DFT results

w-AlN with 25% of the cation sites occupied by Mg and 25% by Hf (dopants in fully substituted c-axis columns), Al₂₄Mg₁₂Hf₁₂N₄₈ supercell, zero stress
functional: DFT (PBEsol)
remark: the same calculation in r2SCAN+rVV10 missed its lab check
piezoelectric coupling coefficient k_t^2: 26.5 %

wurtzite ZnO containing 25 at.% calcium relative to total cations, (0001) film, -2% biaxial strain, one Zn₃₆Ca₁₂O₄₈ SQS
functional: r2SCAN meta-GGA
remark: not checked against measurements
piezoelectric coupling coefficient k_t^2: 11.5 %

wurtzite GaN co-doped with Mg (12.5% of cation sites) and Sn (12.5% of cation sites), σ = 0, single SQS configuration, Ga₃₆Mg₆Sn₆N₄₈
functional: HSE06 hybrid DFT
remark: not checked against measurements
piezoelectric coupling coefficient k_t^2: 3.1 %

wurtzite ZnO containing 8.33 at.% cadmium relative to total cations, (0001) film, -1% biaxial strain, one Zn₄₄Cd₄O₄₈ SQS
functional: r2SCAN meta-GGA
remark: not checked against measurements
piezoelectric coupling coefficient k_t^2: 6.6 %

wurtzite ZnO containing 25 at.% manganese relative to total cations, σ = 0, single SQS configuration, Zn₃₆Mn₁₂O₄₈
functional: HSE06 hybrid DFT
remark: not checked against measurements; an electronic state is unsure
piezoelectric coupling coefficient k_t^2: 8.0 %

wurtzite GaN co-doped with Sr (8.33% of cation sites) and Sn (8.33% of cation sites), σ = 0, single SQS configuration, Ga₄₀Sr₄Sn₄N₄₈
functional: DFT-LDA
remark: not checked against measurements
piezoelectric coupling coefficient k_t^2: 1.9 %

wz-Zn₀.₆₇Mg₀.₃₃O alloyed with Se at an anion fraction of 4.17%, σ = 0, single SQS configuration, Zn₃₂Mg₁₆O₄₆Se₂
functional: r2SCAN meta-GGA
remark: not checked against measurements
piezoelectric coupling coefficient k_t^2: 12.2 %

wurtzite GaN with Zn on 37.5% of the cation sites and Mo on 12.5% of the cation sites, stress-free, one quasi-random Ga24Zn18Mo6N48 cell
functional: HSE06 hybrid DFT
remark: not checked against measurements; only r2SCAN+rVV10 found the lowest electronic state
piezoelectric coupling coefficient k_t^2: 0.7 %